Simulation summary

When aqueous [YBr(H2O)7]²⁺ (square antiprismatic, singlet) is calculated with ωB97M-V/SMD//B3LYP-D4 with no outer waters, the HOMO energy is -9.593 eV, the LUMO energy (may be a diffuse state) is 0.265 eV, the continuum solvation energy is -946.7 kJ/mol and the dipole moment (about the center of mass) is 17.29 D.